Formula  Symmetry  Theory  Volume [Å³ per atom]
hexagonal ReIr₃  P6₃/mmc, #194  PET-OMat-S (machine-learned potential)  15
cubic RuCu₂Ti  F4̄3m, #216  r2SCAN meta-GGA  13